Computed values

* BaMg<sub>2</sub>AgZn (space group #107): r2SCAN meta-GGA mean Bader basin volume (Ba) 29.4 Å³, mean Bader basin volume (Mg) 11.6 Å³, mean Bader basin volume (Ag) 40.9 Å³, mean Bader basin volume (Zn) 38.0 Å³
* Pd3ZnB (space group Cc, monoclinic): r2SCAN meta-GGA mean Bader basin volume (Pd) 16.2 Å³, mean Bader basin volume (Zn) 12.2 Å³, mean Bader basin volume (B) 6.7 Å³
* MgIn<sub>2</sub>F<sub>4</sub> (space group #15): r2SCAN meta-GGA mean Bader basin volume (Mg) 4.5 Å³, mean Bader basin volume (In) 26.8 Å³, mean Bader basin volume (F) 14.6 Å³
* Y<sub>2</sub>ScRhGa<sub>3</sub>Si<sub>2</sub> (space group #38): r2SCAN meta-GGA mean Bader basin volume (Y) 15.2 Å³, mean Bader basin volume (Sc) 11.7 Å³, mean Bader basin volume (Rh) 21.8 Å³, mean Bader basin volume (Ga) 17.2 Å³, mean Bader basin volume (Si) 24.6 Å³